1. Na2CmF6 (P-3, trigonal): DFT (r2SCAN) shortest Cm–F bond length 2.19 Å, minimum sodium–fluorine bond distance d_min 2.29 Å
2. LaNi2Ga2 (Fddd, orthorhombic): DFT (r2SCAN) reflectivity at 450 nm 46 %, reflectivity at 550 nm 48 %, reflectivity at 633 nm 52 %, reflectivity at 650 nm 53 %
3. Sr2Cu2NpS5 (C2/m): r2SCAN shifted to the HSE06 gap long-wavelength index of refraction 2.57, ε∞ 6.59, n at 589 nm 3.18, optical birefringence (λ → ∞) 0.243, birefringence at a wavelength of 589 nm 0.910, direct absorption edge (α = 1 μm⁻¹) 1.97 eV
4. TiW (P21/m, monoclinic): DFT (r2SCAN) mean atoms-in-molecules (AIM) charge on Ti 0.94 e, mean atoms-in-molecules (AIM) charge on W -0.94 e